Simulation summary

| Compound | Symmetry | Case | measured | Theory | Result |
|---|---|---|---|---|---|
| Al4Se3S | P3m1 | - | - | PBE+D2 | electron effective mass 0.77 m_0 |
| trigonal ordered Si₀.₅Ge₀.₂₅Sn₀.₂₅ | P3m1, No. 156 | - | - | PW91 | calculated energy gap 0.00 eV |
| trigonal ordered WSe₁.₅Te₀.₅ | P3̄m1, No. 164 | P-3m1 order with 20% unlike pairs | - | PET-OMat-S+D3(BJ) (machine-learned potential) | ΔHf -0.42 eV/atom |
| orthorhombic TiPbO₃ | Amm2, No. 38 | - | TiPbO3 (P4mm): density = 7.9 g/cm³ (single crystal) | GGA-PBE | unit cell dimension a 3.907 Å; lattice constant b 5.698 Å; cell length c 5.866 Å; density 7.706 g/cm3; average nearest-neighbour interatomic distance 1.981 Å; shortest Pb–neighbor distance in the first coordination shell 2.425 Å |